[r²SCAN + dilute-defect thermodynamics with r²SCAN vibrations] intermetallic ZrAl (Cmcm), interstitial zirconium (Zr_{i}), in an open site, not as a dumbbell, lowest such form found (remark: not checked against measurements; uses lower magnetic states in which it wasn't relaxed): log10 ceq (per lattice site) at 400 °C, stoichiometric composition = -28.1, log10 ceq (per lattice site) at 400 °C, Al-rich by 0.2 at.% = -31.7, log10 ceq (per lattice site) at 400 °C, Zr-rich by 0.2 at.% = -24.4
[r²SCAN+rVV10] α-cristobalite SiO2(101) with 4.9 NH2 per nm², band of the N-H stretch of NH bonded to Hf and Si (one mode per cell) at the reacting site after the step N-H* + HfCl4 → N-HfCl3* + HCl, 1.6 nm² cell (remark: one of several forms of this termination; the product may have lower forms): average bond length for the stretching mode = 1.025 angstrom, Cartesian interatomic force constant along the bond = 38.1 eV/Å²